First-principles data

ZrAgZn$_2$ in Fm-3m, #225 / r2SCAN+SOC / mean atomic volume: 16.6 Å3/atom
CaMnGe2O7 in C2 / BEEF-vdW / computed largest eigenvalue gap in the neighborhood of the Fermi level: 1.228 eV / computed ε(lowest unoccupied) − ε(highest occupied): 1.228 eV
Ti$_3$TaC in C2/m, #12, substitutional F on the C site (F$_\text{C}$), 1 out of 6 / SOGGA11 (remark: doubtful: it includes the strain energy of another functional's geometry) / ΔE$_{sub}$: -0.29 eV
NbNi$_2$Al in P4/mmm, #123 / HISS / computed band gap: 0.00 eV [measured: NbNi2Al (Heusler, Fm-3m): band gap = 0 eV (a metal, no gap)]